rhombohedral Ba3ZnO4 (No. 167) by r2SCAN -> E_form -2.51 eV atom⁻¹
hexagonal WCo3 (No. 187), (21-30) slab by r2SCAN -> surface energy σ 2.22 J m-2
trigonal Ba6Rh2Ag (No. 162) by r2SCAN -> density ρ 4.68 g/cm3, energy above the convex hull of competing phases 24 meV atom⁻¹, cohesive energy per atom 3.09 eV atom⁻¹, total DOS at the Fermi energy 0.63 per eV per atom
hexagonal NaGeN (No. 186) by DD-r²SCANH with spin-orbit coupling -> offset of the lowest direct gap above the band gap computed with DD-r²SCANH 0.42 eV